We ran DFT (r2SCAN) on Na5WO6 in C2/m and found that its magnetic moment at the W site is -0.04 μB. We ran r2SCAN+U+rVV10 on francium iron chloride (Fr2FeCl6) in Fm-3m, no. 225 and found that its magnetic moment at the Fe site is 3.78 μB. When the Y-Hf-Ni compound YHfNi10 in Pmmm, no. 47 is calculated with DFT (r2SCAN), the magnetic moment at the Y site is -0.06 μB and the magnetic moment at the Hf site is -0.08 μB. When Ce1 H4 N12 P6 in Fmm2, no. 42 is calculated with DFT (r2SCAN), the magnetic moment at the Ce site is 1.42 μB. We ran DFT (r2SCAN) on iron cobalt boride (Fe2CoB2) in Immm, no. 71 and found that its magnetic moment at the Fe site is 2.38 μB, its magnetic moment at the Co site is 1.05 μB and its magnetic moment at the B site is -0.09 μB. We ran DFT (r2SCAN) on yttrium gallium telluride (Y5Ga2Te) in I4/mcm, no. 140 and found that its magnetic moment at the Ga site is -0.04 μB. We ran r2SCAN+U on potassium copper cobalt fluoride (K2Cu3CoF12) in P-1, no. 2 and found that its magnetic moment at the Co site is 3.03 μB. When CaV(CO3)2 in R-3 is calculated with r2SCAN+U, the magnetic moment at the V site is 2.29 μB. When Gd3CoAlS7 in P63 is calculated with DFT (r2SCAN), the magnetic moment at the Co site is 2.43 μB. We ran DFT (r2SCAN) on lutetium rhodium fluoride (LuRhF7) in P21, no. 4 and found that its magnetic moment at the Rh site is 0.56 μB. When the Rh-Pt-Zn compound Rh2Pt8Zn in C2/m, no. 12 is calculated with DFT (r2SCAN), the magnetic moment at the Rh site is 0.41 μB. When BaCeAuTeSe2 in Cmcm is calculated with r2SCAN+rVV10, the magnetic moment at the Ce site is 1.02 μB. We ran DFT (r2SCAN) on the V-Fe-Co compound VFe3Co in P21/m, no. 11 and found that its magnetic moment at the V site is -1.36 μB and its magnetic moment at the Co site is 1.95 μB. When the Y-Sc-Cu compound YSc3Cu2 in Pmc21, no. 26 is calculated with DFT (r2SCAN), the magnetic moment at the Y site is 0.14 μB. When europium tin iodide (EuSn5I12) in C2/m, no. 12 is calculated with r2SCAN+rVV10, the magnetic moment at the Eu site is 6.92 μB. We ran DFT (r2SCAN) on the Co-Ga compound Co8Ga in I4/mmm, no. 139 and found that its magnetic moment at the Ga site is -0.06 μB.